Calculated properties

Task: estimate the r2SCAN with HSE06 band edges result for the point defect Ti_C in Si2CN4 (silicon carbodiimide nitride) in #41 (remark: less sure for a partly filled d or f shell; a charge may not be stable; the carriers may be the host's own; the host's gap may be too narrow; this method missed its lab check).
Answer: (+1/+2) CTL above the VBM 0.01 eV and (+1/+2) CTL below the CBM 5.76 eV

Task: estimate the HSE06 result for the point defect Ru_In in ordered In0.5Al0.5P in #115 (remark: less sure for a partly filled d or f shell).
Answer: (0/+1) CTL above the VBM 0.81 eV, (0/+1) CTL below the CBM 1.45 eV, (−1/0) CTL above the VBM 1.43 eV and (−1/0) CTL below the CBM 0.84 eV

Q: What does r2SCAN+rVV10 with HSE06 band edges give for the point defect Nb_As in α-arsenic telluride (Wyckoff position 4i, 6-fold coordinated by Te, average bond length 2.87 Å) (remark: not converged with the cell's size; spin-orbit coupling matters here, and is left out; less sure for a partly filled d or f shell; a charge may not be stable; this method missed its lab check)?
A: The (−2/+1) CTL above the VBM is 0.62 eV and the (−2/+1) CTL below the CBM is 0.14 eV.

Q: What does HSE06 give for interstitial Mo in BiSbTe3 in P2/m (an ordered alloy) (remark: an unsure finite-size correction; a lower state may be missing; spin-orbit coupling matters here, and is left out; less sure for a partly filled d or f shell; this method missed its lab check)?
A: The (+1/+3) CTL above the VBM is 0.52 eV, the (+1/+3) CTL below the CBM is 0.12 eV, the (0/+1) CTL above the VBM is 0.61 eV and the (0/+1) CTL below the CBM is 0.02 eV.